Simulation summary

optPBE-vdW predicts that MnV2S6 in C2/m (remark: doubtful: it includes the strain energy of another functional's geometry) has a formation enthalpy of -0.9 eV per atom.